We ran r2SCAN with HSE06 band edges on Si(B) in Ba₂CaB₂O₆ (C2/m, No. 12) and found that its trap level Et − Ev (+1/0) is 3.59 eV, its trap depth Ec − Et (+1/0) is 2.31 eV, its trap level Et − Ev (0/-1) is 3.80 eV and its trap depth Ec − Et (0/-1) is 2.10 eV.

When Sr(Sn) in orthorhombic strontium tin oxide (Pnma, No. 62) is calculated with HSE06 hybrid DFT (remark: further charges may be stable), the trap level Et − Ev (0/-1) is 0.71 eV, the trap depth Ec − Et (0/-1) is 2.82 eV, the trap level Et − Ev (-1/-2) is 1.14 eV and the trap depth Ec − Et (-1/-2) is 2.40 eV.

We ran r2SCAN+rVV10 with HSE06 band edges on interstitial In in wurtzite InAs (P63mc) (remark: further charges may be stable) and found that its trap level Et − Ev (+1/0) is 0.46 eV and its trap depth Ec − Et (+1/0) is 0.00 eV.

When a B(C)-Ge(Si) pair in 4H-carborundum is calculated with HSE06 hybrid DFT, the trap level Et − Ev (+1/0) is 0.11 eV, the trap depth Ec − Et (+1/0) is 3.03 eV, the trap level Et − Ev (0/-1) is 0.62 eV and the trap depth Ec − Et (0/-1) is 2.52 eV.

When La(Sr) in double perovskite TaNdSr₂O₆ is calculated with r2SCAN with HSE06 band edges (remark: further charges may be stable; 4f levels left out), the trap level Et − Ev (+1/0) is 4.84 eV and the trap depth Ec − Et (+1/0) is 0.43 eV.

We ran HSE06 hybrid DFT on N on Se's site in Mg2Zn3SeS4 (I-4m2) (remark: further charges may be stable) and found that its trap level Et − Ev (0/-1) is 0.72 eV and its trap depth Ec − Et (0/-1) is 2.81 eV.

We ran HSE06 hybrid DFT on a Mg(Al)-Cuᵢ pair in α-aluminium oxide (remark: the host may rearrange around Mg_Al–Cu_i(-2); Mg_Al–Cu_i can rearrange into a lower defect) and found that its trap level Et − Ev (0/-2) is 7.61 eV and its trap depth Ec − Et (0/-2) is 0.50 eV.

When Iᵢ in Tl₂Rb₃I₅ (C2/m, No. 12) is calculated with HSE06 hybrid DFT, the trap level Et − Ev (+1/0) is 1.24 eV, the trap depth Ec − Et (+1/0) is 2.56 eV, the trap level Et − Ev (0/-1) is 1.39 eV and the trap depth Ec − Et (0/-1) is 2.41 eV.